Computed values

[DFT-HSE06] O adatom on free-standing monolayer 2H-WSe2 (remark: the same atoms are lower as another defect; such sites, shapes and spins missed their lab check): perpendicular height of the O atom above the sheet's outermost atomic plane for q = -1 = 1.46 Å, net atomic charge of O from Bader analysis, charge state -1 = -1.03 e
[DFT-HSE06] substrate-free 1L-WSi2N4 with one adsorbed O atom (remark: such sites, shapes and spins missed their lab check): perpendicular height of the O atom above the sheet's outermost atomic plane for q = 0 = 2.34 Å, net atomic charge of O from Bader analysis, charge state 0 = -1.58 e, total spin magnetization for charge state -1 = 1 μ_B, nearest-neighbor distance of the O atom (to Si) in the -1 charge state = 1.53 Å, perpendicular height of the O atom above the sheet's outermost atomic plane for q = -1 = 2.35 Å, net atomic charge of O from Bader analysis, charge state -1 = -1.60 e